orthorhombic barium titanate, +3% biaxial strain in the (001) plane, other dimensions held by rigid-ion Morse (force field) (remark: doubtful) -> E_strain 26.39 meV/atom, mean in-plane stress (negative in compression) 10.22 GPa